DFT results

formula	functional	remark	energy of reaction with all species adsorbed separately [eV]
H-elimination step cyclo[CH2CH2CH2CHCH]* → cyclo[CH2CH2CHCHCH]* + H* on an Ru(10-11) slab	optB88-vdW//rev-vdW-DF2	not checked against measurements	-0.34